According to transition-state theory on HSE06-D3(BJ)//r2SCAN+rVV10, the etch step (*Si)2(*SiH)Si(OCH3) + HF(g) → (*Si)2SiF(OCH3) + *SiH2 (HF breaking the Si-Si dimer bond) on (2×1)-reconstructed Si(100) surface with each dimer atom capped by a single H (1.18 nm² slab model) (remark: r2SCAN+rVV10 missed its lab check on barriers) has a log base 10 of the number of barrier crossings per second per open site from the gas at 25 °C and 1 Torr of -18.1, a log base 10 of the number of barrier crossings per second per open site from the gas at 250 °C and 1 Torr of -9.0, a log base 10 of the number of barrier crossings per second per open site from the gas at 600 °C and 1 Torr of -4.1, a common logarithm of the rate coefficient in s⁻¹ for crossing the barrier from the adsorbed state at 25 °C of -15.0, a common logarithm of the rate coefficient in s⁻¹ for crossing the barrier from the adsorbed state at 250 °C of -3.1 and a common logarithm of the rate coefficient in s⁻¹ for crossing the barrier from the adsorbed state at 600 °C of 3.2. At the transition-state theory on ωB97M-V//r2SCAN+rVV10 level, the reaction Hf-O-H* + InMe3 → Hf-O-InMe2* + CH4 (next cycle's ligand exchange; following O-H* + HfCl4 → O-HfCl3* + HCl and then O-HfCl3* + H2O → O-HfCl2(OH)* + HCl and then O-HfCl2(OH)* + H2O → O-HfCl(OH)2* + HCl and then O-HfCl(OH)2* + H2O → O-Hf(OH)3* + HCl; the grafted Hf is bonded to one O and one OH of the surface) on silanol-terminated SiO2(101) in the α-cristobalite structure, α_OH = 4.9 OH/nm² (single silanols only) (lateral cell area of 1.63 nm²) (remark: r2SCAN+rVV10 missed its lab check on barriers) shows a decadic logarithm of the rate per available site in 1/s, from the gas phase over the barrier, at 1 Torr and 100 °C of 0.3, a decadic logarithm of the rate per available site in 1/s, from the gas phase over the barrier, at 1 Torr and 200 °C of 0.1, a decadic logarithm of the rate per available site in 1/s, from the gas phase over the barrier, at 1 Torr and 300 °C of 0.0, a decadic logarithm of the rate per available site in 1/s, from the gas phase over the barrier, at 1 Torr and 400 °C of -0.1, a log10 of the rate coefficient in s⁻¹ for crossing the barrier out of the adsorbed state at 100 °C of 1.8 and a log10 of the rate coefficient in s⁻¹ for crossing the barrier out of the adsorbed state at 200 °C of 4.0.